Calculations on RuCu₃Al₄ intermetallic in P4/mmm with MACE-MPA-0 (machine-learned potential) yield an isotropic shear modulus μ (Hill approximation) of 61.06 GPa, a Young's modulus E in the Hill approximation of 160.0 GPa, a second-order elastic constant C11 of 201.3 GPa, a second-order elastic constant C12 of 110.4 GPa, a second-order elastic constant C13 of 112.7 GPa and a second-order elastic constant C33 of 191.7 GPa.